First-principles data

formula, symmetry, method, calculated Eg [eV]
Zn2Cu4Si2Te7Se, #1, PBEsol, 0.00